Q: What does PET-OMat-S (machine-learned potential) give for the (11-20) surface of potassium magnesium cobalt hydride (K2MgCoH6) (P-3m1, #164) (11.5 Å film)?
A: The surface formation energy is 0.16 J m-2.

Task: estimate the DFT (r2SCAN) result for a neutral Au self-interstitial in barium gold zinc germanide (Ba2Au3Zn4Ge) (P-4m2, #115) (30-atom cell).
Answer: maximum displacement of a host atom from its unrelaxed position 0.562 Å

Q: What does DFT (r2SCAN) give for intermetallic RuFeAl2 (Fm-3m, #225)?
A: The density of electronic states g(E) within roughly 0.4 eV on either side of the Fermi level is 0.921 states/eV per atom, the spin polarization near the Fermi level is -77.53 % and the largest local spin magnetic moment μ_spin is 1.608 μ_B.

Q: What does hybrid DFT (HSE06) give for Bi substituting for Hg (site 2 of 2) in Hg2Zn4S3Se3 (P3m1) (1 in 8)?
A: The calculated maximum gap around the Fermi energy is 1.364 eV and the calculated ε(lowest unoccupied) − ε(highest occupied) is 0.000 eV.